DFT results

ordered Ga$_{0.25}$Al$_{0.75}$N (Pmc2$_1$, no. 26), In at the Al position (site 1 of 3), 1/12 substitution by PBE → substitutional energy 3.58 eV
SrTiO$_3$ (R3m, no. 160), Bi at the Ti position, 1/7 substitution by r2SCAN+rVV10 → substitutional energy 9.23 eV
Sn3Ge2SiN8 (Imm2), Ga substituting for Ge, 1 in 4 by SevenNet-l3i5 (machine-learned potential) → substitutional energy -0.43 eV
ordered IrSi$_{0.25}$Ge$_{0.75}$ (R3, no. 146), Al at the Si position, 1/4 substitution by PET-OMat-S (machine-learned potential) → substitutional energy -0.68 eV
BaH$_2$ (Pnma, no. 62), Sc at the Ba position, 1/8 substitution by r2SCAN → substitutional energy 1.23 eV
ZrBeSi (P6$_3$/mmc, no. 194), In at the Si position, 1/8 substitution by TPSS (remark: doubtful: it includes the strain energy of another functional's geometry) → substitutional energy 2.30 eV
HfRh$_3$ (Pm$\bar{3}$m, no. 221), Zr at the Hf position, 1/8 substitution by revTPSS (remark: doubtful: it includes the strain energy of another functional's geometry) → substitutional energy 0.23 eV
InBP2 (R3m), Pb substituting for In, 1 in 7 by PBEsol → substitutional energy 1.45 eV
SnGe11 (P3m1), B substituting for Ge (site 10 of 11), 1 in 44 by PBE (remark: doubtful) → substitutional energy 1.34 eV
TiMoS$_4$ (P$\bar{6}$m2, no. 187), N at the S position (next to 3 Ti), 1/16 substitution by PET-OMAD-S (machine-learned potential) (remark: doubtful: it includes the strain energy of another functional's geometry) → substitutional energy 0.74 eV
HfZrCN (R3m), S substituting for C, 1 in 7 by PBE (remark: doubtful: it includes the strain energy of another functional's geometry) → substitutional energy 0.39 eV
ordered SnS$_{1.5}$Se$_{0.5}$ (Imm2, no. 44), Br at the Se position, 1/4 substitution by MACE-MPA-0+D3(BJ) (machine-learned potential) → substitutional energy -0.60 eV